Computed values

Crystal; Space group; Theory; Average Ti Bader charge [e]; Average Zn Bader charge [e]; Average Al Bader charge [e]
Ti2ZnAl3; Cmmm; r²SCAN; 0.93; -0.91; -0.32